Simulation summary

glassy B18Si17.2Zr5.7O31.3N27.7; DFT-r2SCAN (remark: a learned potential made the glass); static dielectric constant 7.48
glassy Hf22.1Zr7.5Al2.4Sc2O65.9; DFT-r2SCAN (remark: a learned potential made the glass); static dielectric constant 19.7